Compound  Space group  Method  Result
C15H16BrNO5  P-1, no. 2  r2SCAN+rVV10  hole mass (at 16° from [1−10]) 14 m_e; hole mass (at 19° from [111]) 47 m_e
Br3KTi  P1, no. 1  r2SCAN+U+rVV10  hole mass (along a) 3.1 m_e
Ga2SrTe4  I4/m, no. 87  r2SCAN+rVV10  hole mass (in the ab plane) 1.2 m_e; hole mass (along c) 0.18 m_e
Na2Mn2Br7  C2/m  r2SCAN+U+rVV10  hole mass (at 22° from [10−1]) 1.3 m_e; hole mass (at 12° from [101]) 2.7 m_e; hole mass (along b) 5.3 m_e